Within r2SCANh+D4, copper on the zinc site (CuZn) in orthorhombic CdO<sub>3</sub>Zn<sub>2</sub> (Imm2, #44) (substituted fraction x = 1/10) is found to have a calculated widest gap near the Fermi level of 1.113 eV, a calculated gap between filled and empty levels of 1.113 eV, a net spin moment of the cell of 1 μB and a largest spin moment on one atom of 0.723 μB.
HgMg3S2Se2 (P3m1) was studied in HSE03, where its calculated widest gap near the Fermi level equals 1.917 eV and its calculated gap between filled and empty levels equals 1.917 eV.